At the HSE06 ΔSCF on r²SCAN geometries level, an O atom (neighbours Zn at 1.90 Å (which has 4 O), Zn at 1.97 Å (4 O), Zn at 2.01 Å (4 O), In at 2.27 Å (6 O)) in melt-quenched amorphous InGaZnO4 (quench rate 270 K/ps) (quenched sample no. 3, free of defects) (remark: not checked against measurements; a learned potential made the glass) shows an O 1s core-level binding energy shift relative to the O average in the defect-free film of 0.20 eV.